Calculated properties

formula; space group; method; result; experiment
TiK2P2; No. 72; HSE; theoretical smallest valence-to-conduction band separation at the same k-point 1.09 eV; -
HgCuAgI2Br2; No. 5; r²SCAN+rVV10; volume per atom 31.1 Å³ per atom; -
thallium indium disulfide-III; No. 194; r²SCAN; "volumetric mass density 6.59 g cm⁻³; energy relative to the most stable decomposition products -21 meV atom⁻¹; cohesive energy of the solid 3.30 eV/atom"; -
BeLi2Si; No. 160; r²SCAN; net magnetic moment μ 0.00 Bohr magnetons per atom; -
ordered In0.5Ga0.5F2; No. 63; HSE06, on the structure from r²SCAN, of the electrons alone, at long wavelengths; "HSE06-calculated refractive-index anisotropy Δn 0.146; index of refraction calculated with HSE06 1.698"; -
cesium peroxide; No. 71; r²SCAN; "volumetric mass density 4.70 g cm⁻³; energy relative to the most stable decomposition products -84 meV atom⁻¹; cohesive energy of the solid 2.91 eV/atom"; density 4.74 g/cm³ (powder, X-ray density)
HfLi2N2; No. 164; an optimally tuned hybrid (PBE-based, with a spin-orbit correction); theoretical optimally tuned hybrid-functional separation between the lowest direct gap and the fundamental gap 0.87 eV; -
Ga2Pt2Y; No. 139; GGA-PBE; net magnetic moment μ 0.00 Bohr magnetons per atom; -
TlAu2Y2; No. 127; r²SCAN; "solar absorptivity of a planar surface 37 %; quasi-static Q_LSPR (−ε1/ε2) at 300 nm 0.52; power reflection coefficient at 300 nm 49 %; luminous transmittance in daylight (10 nm film) 28 %; polarised reflectance contrast ΔR at 300 nm 8 points"; -
PdGeS3; No. 12; an optimally tuned hybrid with spin-orbit coupling; theoretical band-gap energy 2.59 eV; -
ordered In0.5Al0.5N; No. 26; r²SCAN; theoretical band-gap energy 1.78 eV; In0.5Al0.5N (alloy, wurtzite, P63mc): optical gap 2.56 eV (film, sputtered on sapphire, degenerate n-type 10^20-10^21 cm-3, Burstein-Moss shifted)
K6HgTe4; P63mc; r²SCAN; high-frequency dielectric constant ε∞ 4.23; -
germanium telluride; No. 62; HSE; theoretical band-gap energy 0.56 eV; GeTe (R3m): optical gap 0.5 eV
Sr2SiSeS3; No. 4; r²SCAN, of the electrons alone, at long wavelengths; "RI 2.104; birefringence δ 0.024"; -
InSnCl3; R-3; r²SCAN+rVV10; theoretical smallest valence-to-conduction band separation at the same k-point 2.88 eV; -
In2TlCl3; No. 63; r²SCAN; "electron effective mass in the lightest direction 0.33 m_0; largest principal value of the conduction-band effective mass tensor 0.40 m_0; electron DOS mass 0.52 m_0; vertical energy gap from the conduction band edge to the next band up 0.05 eV; smallest splitting between the lowest and next conduction bands near the conduction band minimum 0.05 eV; smallest principal effective mass of holes 0.22 m_0"; -